Computed values

Formula	Space group	Case	Theory	Remark	Result
the reaction C2H4* → CH2CH* + H* on Al/Ni-terminated NiAl(110)	-	-	RPBE//rev-vdW-DF2	not checked against measurements	energy change of the surface reaction, each species adsorbed on its own 0.46 eV
HfO2 glass	-	reaction Hf-O + NH3 → Hf-NH2 + H-O of one molecule with one Hf-O bond, one representative bond, d(Hf–O) = 2.25 Å, forming ∠Hf–O–Hf = 106° and 140°, attacked Hf bound to 6 O, leaving O to 3 Hf	r2SCAN+rVV10	not checked against measurements; a learned potential made the glass; other bonds change too; the search is unsure in glasses with a metal	energy of the molecular precursor state relative to the gas-phase molecule plus the empty glass 0.64 eV
IrO2	P42/mnm	Al on O's site	r2SCAN	not checked against measurements	solution energy of Al relative to bulk Al and O2 2.05 eV
O vacancy in a stack of monoclinic HfO2(001) sandwiched between TiN(111) electrodes	-	in m-HfO2, 8.4 Å from the outermost atomic plane of the electrode at interface 1, coordinated by 3 Hf, 6.3×10¹³ cm⁻²	r2SCAN	one site in one model; not checked against measurements	E_f at the electrode's E_F (O2 molecule reference) 6.77 eV; scavenging energy of this site's O into the electrode onto an inner N site, the displaced N moving towards or into the interface (negative if favorable) 6.70 eV; E_scav(O), this site → pre-existing V_N in the electrode (negative = exothermic) 1.93 eV; ΔE(O: this site → nearer interface), negative if favorable 1.43 eV